Calculated properties

When Sr2HfZrP4 (space group Imma) is calculated with MACE-MPA-0 (machine-learned potential), the isotropic aggregate V_S is 3.074 km/s and the Debye characteristic temperature from elastic data is 357.1 K.